DFT results

Q: What does PBE0-D3(BJ)//ωB97X-D3(BJ) give for the gas-phase dissociative electron attachment e⁻ + As(tBu)Cl2 → As(tBu)Cl + Cl⁻ (remark: not checked against measurements)?
A: The thermochemical threshold energy at 0 K is -0.17 eV.

Task: estimate the B2GP-PLYP-D3(BJ)//ωB97X-D3(BJ) result for ion-pair production in the gas phase (e + TaCl₂I → TaCl₂⁺ + I⁻ + e) (remark: not checked against measurements; a ground state's spin is unsure).
Answer: thermochemical threshold energy at 0 K 8.23 eV

Task: estimate the B2GP-PLYP-D3(BJ)//ωB97X-D3(BJ) result for ion-pair production in the gas phase (e + Fe(CO)₃(NH₃) → CO⁺ + Fe(CO)₂(NH₃)⁻ + e) (remark: not checked against measurements; spin-contaminated; a ground state's spin is unsure).
Answer: thermochemical threshold energy at 0 K 15.64 eV

Task: estimate the PBE0-D3(BJ)//ωB97X-D3(BJ) result for the gas-phase dissociative ionization e⁻ + AsH → As + H⁺ + 2 e⁻ (remark: not checked against measurements).
Answer: thermochemical threshold energy at 0 K 16.37 eV

Q: What does CCSD(T)//ωB97X-D3(BJ) give for the gas-phase dissociative electron attachment e⁻ + InMe(iPr) → In(iPr)⁻ + CH3 (remark: not checked against measurements)?
A: The thermochemical threshold energy at 0 K is 0.84 eV.

Task: estimate the B2GP-PLYP-D3(BJ)//ωB97X-D3(BJ) result for the gas-phase dissociative ionization e⁻ + YCl3(NCMe) → YCl3⁺ + MeCN + 2 e⁻ (NCMe: acetonitrile) (remark: not checked against measurements).
Answer: thermochemical threshold energy at 0 K 12.02 eV

Task: estimate the CCSD(T)//ωB97X-D3(BJ) result for ion-pair production in the gas phase (e + CFClBrI → CClBrI⁺ + F⁻ + e) (remark: not checked against measurements).
Answer: thermochemical threshold energy at 0 K 8.76 eV

Q: What does r2SCAN-D4//ωB97X-D3(BJ) give for ion-pair production in the gas phase (e + MoBr₂(CO)₃ → CO⁺ + MoBr₂(CO)₂⁻ + e) (remark: not checked against measurements; a ground state's spin is unsure)?
A: The thermochemical threshold energy at 0 K is 12.06 eV.

Q: What does PBE0-D3(BJ)//ωB97X-D3(BJ) give for the gas-phase dissociative ionization e⁻ + Hf(OMe)4(AsH3) → Hf(OMe)3(AsH3) + OCH3⁺ (rearranged) + 2 e⁻ (remark: not checked against measurements)?
A: The thermochemical threshold energy at 0 K is 12.15 eV.

Task: estimate the PBE0-D3(BJ)//ωB97X-D3(BJ) result for the gas-phase dissociative ionization e⁻ + WF5(NHMe) → WF4(NHMe)⁺ + F + 2 e⁻ (remark: not checked against measurements).
Answer: thermochemical threshold energy at 0 K 12.50 eV

Task: estimate the r2SCAN-D4//ωB97X-D3(BJ) result for the PHBr + Br⁻ channel of DEA to gaseous PHBr₂ (remark: not checked against measurements).
Answer: thermochemical threshold energy at 0 K -0.66 eV

Task: estimate the B2GP-PLYP-D3(BJ)//ωB97X-D3(BJ) result for the gas-phase dissociative electron attachment e⁻ + ZrCl3(NEt2) → ZrCl3⁻ + NEt2 (remark: not checked against measurements; a ground state's spin is unsure; spin-contaminated).
Answer: thermochemical threshold energy at 0 K 2.75 eV